Simulation summary

1. ErTlSe2 (space group R-3m): GGA-PBEsol length of lattice vector a 4.129 Å, c-axis length 22.23 Å, crystal density 8.039 g/cc, average nearest-neighbor distance 2.934 Å, separation of the closest pair of atoms 2.839 Å [lab value: a = 4.17, c = 23.2 Å (α-NaFeO2 type); ErTlSe2 (monoclinic): density = 7.56 g/cm³ (X-ray)]
2. 8H-zinc sulfide, W replacing Zn (site 4 of 4), 1 of 24 replaced: HSE length of lattice vector a 3.839 Å, c-axis length 25.11 Å, mean distance between the dopant and its 4 nearest neighbours 2.350 Å, ΔV/V (per-atom volumes) 0.324 %
3. Sc2SbS (space group R-3m), Se substituting for S, 1 in 7: r²SCAN length of lattice vector a 3.900 Å, c-axis length 19.59 Å, mean distance between the dopant and its 6 nearest neighbours 2.768 Å, ΔV/V (per-atom volumes) 1.019 %
4. Hf2Ti3C4 (hafnium titanium carbide) (space group #12), O replacing C (next to 1 Hf and 5 Ti), 1 of 12 replaced: r²SCAN length of lattice vector a 10.31 Å, unit-cell edge length b 3.145 Å, c-axis length 7.684 Å, mean distance between the dopant and its 6 nearest neighbours 2.224 Å, ΔV/V (per-atom volumes) -0.584 %
5. intermetallic Mg3RhCu2In3, film with its surfaces parallel to the (10-10) planes, ≈13-Å-thick layer, indices in the ordered crystal's lattice basis: GGA-PBEsol length of lattice vector a 3.221 Å, unit-cell edge length b 7.566 Å, average nearest-neighbor distance 2.679 Å, vertical distance between the top and bottom atoms 11.51 Å
6. CaTa4O11 (space group P6322), Nb substituting for Ta (site 2 of 2), 1 in 8: HSE length of lattice vector a 6.224 Å, c-axis length 12.26 Å, mean distance between the dopant and its 6 nearest neighbours 1.982 Å, ΔV/V (per-atom volumes) -0.030 %
7. Sc7CBr12 (space group #146), Cl replacing Br (site 3 of 4), 1 of 24 replaced: r²SCAN length of lattice vector a 13.73 Å, c-axis length 9.226 Å, mean distance between the dopant and its 3 nearest neighbours 2.752 Å, ΔV/V (per-atom volumes) -0.522 %
8. Au3In5Sn (space group P3m1): r²SCAN length of lattice vector a 4.699 Å, c-axis length 11.27 Å
9. kesterite-type Ag2ZnGeSe4: r²SCAN length of lattice vector a 6.007 Å, c-axis length 11.01 Å
10. BaSb3 (barium antimonide) (space group #12), Si replacing Sb (3-fold site), 1 of 24 replaced: r²SCAN length of lattice vector a 10.92 Å, unit-cell edge length b 8.558 Å, c-axis length 6.569 Å, mean distance between the dopant and its 3 nearest neighbours 2.640 Å, ΔV/V (per-atom volumes) -1.103 %
11. β-bismuth tantalate, Rh replacing Ta (site 1 of 2), 1 of 4 replaced: GGA-PBEsol length of lattice vector a 5.511 Å, unit-cell edge length b 7.629 Å, c-axis length 7.687 Å, mean distance between the dopant and its 6 nearest neighbours 1.954 Å, ΔV/V (per-atom volumes) -2.164 %
12. TaNb5As2P4 (space group #1): r²SCAN length of lattice vector a 3.376 Å, unit-cell edge length b 3.378 Å, c-axis length 17.47 Å
13. La4As2TeS (space group #74): r²SCAN length of lattice vector a 8.735 Å, unit-cell edge length b 8.820 Å, c-axis length 12.41 Å, crystal density 6.008 g/cc, average nearest-neighbor distance 3.052 Å, separation of the closest pair of atoms 3.000 Å
14. RuAsTe (space group #14): r²SCAN length of lattice vector a 6.395 Å, unit-cell edge length b 6.328 Å, c-axis length 6.439 Å, crystal density 8.432 g/cc, average nearest-neighbor distance 2.507 Å, angle between the a and c axes of the conventional cell 113.4 degrees [lab value: density = 8.58 g/cm³ (arsenopyrite type, 298 K, X-ray density)]
15. intermetallic IrNiCu2Al4 (space group #35), Pt replacing Ir, 1 of 4 replaced: r²SCAN length of lattice vector a 5.189 Å, unit-cell edge length b 7.756 Å, c-axis length 5.168 Å, mean distance between the dopant and its 12 nearest neighbours 2.674 Å, ΔV/V (per-atom volumes) 0.448 %
16. Ag2CdZn3Ga2S8 (space group #1), Cl replacing S (site 2 of 8), 1 of 16 replaced: HSE length of lattice vector a 6.470 Å, unit-cell edge length b 6.833 Å, c-axis length 7.937 Å, mean distance between the dopant and its 4 nearest neighbours 2.641 Å, ΔV/V (per-atom volumes) 1.817 %
17. intermetallic PtCu3 (space group #221), Co replacing Pt, 1 of 8 replaced: r²SCAN length of lattice vector a 3.674 Å, mean distance between the dopant and its 12 nearest neighbours 2.564 Å, ΔV/V (per-atom volumes) -0.773 %
18. intermetallic V2MnCo9 (space group #123), Fe replacing Co (site 1 of 4), x_Fe = 11.1%: GGA-PBEsol (remark: doubtful) length of lattice vector a 3.464 Å, c-axis length 10.36 Å, mean distance between the dopant and its 12 nearest neighbours 2.430 Å, ΔV/V (per-atom volumes) 0.389 %
19. Ba3SiO5 (tribarium silicate) (space group #140), Na replacing Ba (10-fold site), 1 of 12 replaced: r²SCAN length of lattice vector a 7.334 Å, c-axis length 11.14 Å, mean distance between the dopant and its 10 nearest neighbours 2.963 Å, ΔV/V (per-atom volumes) -0.243 %
20. Mg4PtSi2 (magnesium platinum silicide) (space group #166), Ag replacing Pt, 1 of 4 replaced: r²SCAN length of lattice vector a 4.407 Å, c-axis length 25.34 Å, mean distance between the dopant and its 2 nearest neighbours 2.422 Å, ΔV/V (per-atom volumes) 0.782 %
21. VCoSi (vanadium cobalt silicide) (space group #166): r²SCAN length of lattice vector a 3.747 Å, c-axis length 19.68 Å, crystal density 5.742 g/cc, average nearest-neighbor distance 2.335 Å, separation of the closest pair of atoms 2.318 Å
22. AgZn2MnS4 (space group I-42m): r²SCAN length of lattice vector a 5.397 Å, c-axis length 11.29 Å
23. SrZn2 (space group P6/mmm), Ga substituting for Zn, 1 in 24: r²SCAN length of lattice vector a 4.486 Å, c-axis length 4.316 Å, mean distance between the dopant and its 3 nearest neighbours 2.568 Å, ΔV/V (per-atom volumes) 0.048 %
24. NaCN4H3O (space group Pmma), B substituting for C, 1 in 4: HSE06+D3 length of lattice vector a 6.244 Å, unit-cell edge length b 5.827 Å, c-axis length 5.627 Å, average distance from the impurity site to its closest neighbour 1.180 Å, ΔV/V (per-atom volumes) 0.112 %